At the DFT-r2SCAN level, HfY$_2$K$_3$S$_6$ (C2/m) shows a shortest Hf–S distance of 2.61 angstrom, a shortest Y–S distance of 2.76 angstrom and a shortest K–S distance of 3.11 angstrom.

At the r2SCAN+rVV10 level, U$_3$AgRb$_2$Se$_8$ (Cm) shows a shortest Ag–Se distance of 2.67 angstrom, a shortest U–Se distance of 2.78 angstrom and a shortest Rb–Se distance of 3.37 angstrom.

At the DFT-r2SCAN level, Ni4AlSi2 (P21/m) shows a shortest Ni–Si distance of 2.27 angstrom and a shortest Ni–Al distance of 2.43 angstrom.

At the r2SCAN+rVV10 level, BaAgTlCl$_6$ (P312) shows a shortest Tl–Cl distance of 2.61 angstrom, a shortest Ag–Cl distance of 2.72 angstrom and a shortest Ba–Cl distance of 3.07 angstrom.